DFT results

structurally distorted (100)-oriented cubic TaN with a bare surface, C atom (in C4F2; bonded to F and C, and to N of the surface) of reacted hexafluorobutadiene (split into C4F2 (on N and Ta) and 4 × F (on Ta)), coverage = 0.65/nm2 by r²SCAN+rVV10 (remark: the thin slab distorts; the surface is metastable, as it has a lower form; other products may be lower) => bond length C-F 1.32 Å, bond length C-C 1.37 Å, bond length C-N (to the surface) 1.41 Å, height above the adsorbate-free surface's top heavy atom 1.7 Å
amorphous SiO2 surface with Si-CH3 species at an areal density of 4.1 nm⁻², C atom (in C4F5; bonded to 2 F and 2 C) of reacted hexafluorobutadiene (split into C5H3F5 (with CH3 from the slab, with no bond to the surface) and F (on Si)), coverage = 0.69/nm2 by r²SCAN+rVV10 (remark: one small patch, and a learned potential made the glass; other products may be lower) => bond length C-F 1.36 Å, shortest bond length C-C 1.43 Å, longest bond length C-C 1.48 Å, height above the adsorbate-free surface's top heavy atom -0.4 Å
gaseous difluorocarbene (CF2), C atom (bonded to 2 F), single molecule in vacuum by r²SCAN+rVV10 => bond length C-F 1.30 Å